DFT results

According to r²SCAN ΔSCF on r²SCAN+rVV10 geometries, a surface Ga atom (bonded to 3 O, and to O of the adsorbate; 1.1 Å below the adsorbate-free surface's top heavy atom) beside the adsorbed product of the step O-AlMe(OiPr)* + H2O → O-Al(OH)(OiPr)* + CH4 (earlier: AlMe2(OiPr) monomer binds at O-H and loses Me as CH4) on amorphous InGaZnO4 with a surface OH density of 6.9 nm⁻² (surface coverage 0.86 nm⁻²) (remark: its lab check passed, but had no case like this; one small patch, and a learned potential made the glass; the surface is metastable, as it has a lower form; the product may have lower forms) has a ΔE_B(Ga 2p3/2) relative to the substrate line of 0.83 eV, a Ga 2p3/2 CLS in the initial-state approximation, relative to the substrate peak of 0.40 eV and a final-state relaxation term in BE(Ga 2p3/2) − BE(substrate Ga 2p3/2) of 0.43 eV.